La3P2 in R-3m, No. 166 by r2SCAN+rVV10 → volume 31.4 Å³/atom
InSb3S6 in Cmc21, No. 36 by r2SCAN+rVV10 → formation energy -0.33 eV/atom
wurtzite AlN, interstitial As (As_i) diffusion, q=-1 by r²SCAN (remark: this method missed its lab check) → migration barrier (in all three dimensions) 1.64 eV
Bi3(TeO6)(BO3) in P63, No. 173, O monovacancy (V_O), on the 6c site with fractional coordinates (0.21, 0.75, 0.34) by r2SCAN with HSE06 band edges (remark: further charges may be stable) → transition level above valence band (+2/0) 1.66 eV, transition level below conduction band (+2/0) 2.37 eV
BiNbO4 in P-1, interstitial O by r2SCAN with HSE06 band edges (remark: further charges may be stable) → transition level above valence band (0/-2) 1.25 eV, transition level below conduction band (0/-2) 2.60 eV
La3Ni2B2N3 in I4/mmm, (101) surface, ending in La over N and La by r²SCAN → work function 2.32 eV
WOBr4 in I4, No. 79, substitutional N impurity at the O site (N_O) by r2SCAN+rVV10 with HSE06 band edges (remark: further charges may be stable) → transition level above valence band (0/-1) 0.80 eV, transition level below conduction band (0/-1) 1.00 eV
La2Rh3Sn5 in Ibam, (110) surface, ending in Sn over 2 Rh by r²SCAN → work function 4.29 eV
ZnVSF5 in P-1, No. 2, (001) facet, a half-occupied layer of S termination above a half-occupied layer of S and Zn by r²SCAN → surface energy 0.28 J/m2
BiCu3S4 in I-42m, No. 121, (102) facet, S termination above BiCu3S2 by r²SCAN → work function 5.19 eV
Nb2Cr2C3 in C2/m, No. 12 by r²SCAN → formation energy -0.38 eV/atom
orthorhombic Ca2Si in Pnma, interstitial Si, in the growth that favours it most by r2SCAN with HSE06 band edges → formation energy with Fermi level in mid gap 2.06 eV
c-In2O3, substitutional vanadium impurity at the In site, 24d: 0.28, 0, 0.25 by r2SCAN with HSE06 band edges (remark: further charges may be stable) → unpaired electrons (charge +2) 0.00, unpaired electrons (charge +1) 1
MgP2O6 in C2/c, No. 15, (010) facet, 2 O termination above Mg by r²SCAN → outer atoms move out from slab middle (O) 0.12 Å
Tb3CuSiSe7 in P63, No. 173, substitutional Mg impurity at the Tb site (Mg_Tb), Δμ at the growth limit of lowest defect ΔHf by r2SCAN with HSE06 band edges (remark: further charges may be stable) → formation energy with Fermi level in mid gap 0.49 eV
Zr0.5V0.5N in Fm-3m, No. 225, chemically disordered alloy by r²SCAN → formation energy -1.56 eV/atom
polar orthorhombic HfO2, O-vacancy-assisted migration of O-site N, q=+1 by r²SCAN (remark: this method missed its lab check) → migration barrier (along [0 0 1]) 1.24 eV
Cs3AlO3 in P21/c, No. 14, (110) facet, Cs termination above Cs, O (out of CsO), CsO, Cs, AlO, O, AlO, Cs, O (out of CsO) and CsO, from the bulk band edges by HSE → electron affinity -0.51 eV
alpha-BaZn2As2 in Pnma, O on As's site, site 4c at 0.35 0.25 0.04, in the growth that favours it most by r2SCAN with HSE06 band edges → formation energy with Fermi level at valence band top (charge +1) 1.14 eV, formation energy with Fermi level at valence band top (charge -1) 2.21 eV
Ag2HgI4 in P-42m, No. 111, Ag monovacancy (V_Ag) by r2SCAN+rVV10 with HSE06 band edges → transition level above valence band (0/-1) 0.19 eV, transition level below conduction band (0/-1) 1.84 eV
NiFeB in I4/mcm, No. 140, chemically disordered alloy by r²SCAN → formation energy -0.23 eV/atom
Li2Ca in Fd-3m, (100) surface, ending in Ca over 2 Li by r²SCAN → work function 2.80 eV
Sn0.375V0.625O2 in Cmmm, No. 65, chemically disordered alloy by r2SCAN+U (remark: The cell didn't keep the structure that is given, since the atoms of one kind of site moved 0.21 Å together, so its values are those of a distorted form) → mixing energy 30.0 meV/atom, interaction parameter 0.384 eV per shared site, net spin moment 0.21 μB/atom, density 5.60 g/cm³, volume above Vegard's law 0.4 %
CaGe in Cmcm, No. 63, (010) facet, Ca termination above Ge by r²SCAN → tensile surface stress averaged over directions 0.7 N/m